Computed values

Q: What does HSE06 give for Ag6MnSe4 [I-42m]?
A: The calculated least direct gap is 0.14 eV.

Task: estimate the HSE06 result for monoclinic ErPrNa2Se4 [P2/m, monoclinic] (remark: 4f levels left out).
Answer: calculated least direct gap 2.52 eV

Task: estimate the HSE06 result for KHPO3F [P21].
Answer: calculated least direct gap 7.18 eV and calculated band gap with spin-orbit coupling 7.18 eV

Task: estimate the HSE06 result for monoclinic HfNiBi2O6 [P21/c, monoclinic].
Answer: calculated least direct gap 3.90 eV and calculated band gap with spin-orbit coupling 3.32 eV

Task: estimate the HSE06 result for monoclinic C18H14Te [C2/c, monoclinic].
Answer: calculated least direct gap 3.27 eV, calculated band gap with spin-orbit coupling 3.28 eV and calculated least direct gap with spin-orbit coupling 3.29 eV

Task: estimate the HSE06 result for cubic CoZrLiGe [F-43m, cubic].
Answer: calculated least direct gap 2.44 eV and calculated band gap with spin-orbit coupling 1.71 eV

Task: estimate the r2SCAN+U result for trigonal Mo2NiPbO8 [P-3m1, trigonal].
Answer: calculated least direct gap 3.77 eV and calculated band gap with spin-orbit coupling 3.31 eV

Q: What does HSE06 give for tetragonal CoK3Cl5 [I4/mcm, tetragonal]?
A: The calculated least direct gap is 4.57 eV.

Task: estimate the HSE06 result for trigonal Er2CF2 [P-3m1, trigonal] (remark: 4f levels left out).
Answer: calculated least direct gap 2.20 eV

Task: estimate the HSE06 result for trigonal TaBaAsO6 [P312, trigonal].
Answer: calculated least direct gap 4.11 eV, calculated band gap with spin-orbit coupling 4.09 eV and calculated least direct gap with spin-orbit coupling 4.09 eV

Task: estimate the HSE06 result for tetragonal AuTlS2 [P4/mbm, tetragonal].
Answer: calculated least direct gap 1.10 eV, calculated band gap with spin-orbit coupling 0.30 eV and calculated least direct gap with spin-orbit coupling 1.05 eV

Q: What does r2SCAN give for hexagonal YbK3Si2O7 [P63/mcm, hexagonal]?
A: The calculated least direct gap is 0.74 eV and the calculated band gap with spin-orbit coupling is 0.53 eV.

Q: What does HSE06 give for monoclinic In2CeLiCl6 [C2/m, monoclinic]?
A: The calculated least direct gap is 4.01 eV.

Q: What does HSE06 give for orthorhombic VSrRbF6 [Imma, orthorhombic]?
A: The calculated least direct gap is 3.87 eV.

Task: estimate the HSE06 result for orthorhombic PdCs2Br3F [Amm2, orthorhombic].
Answer: calculated least direct gap 2.81 eV and calculated band gap with spin-orbit coupling 2.72 eV

Q: What does HSE06 give for monoclinic VAlO3 [P21/m, monoclinic]?
A: The calculated least direct gap is 3.57 eV.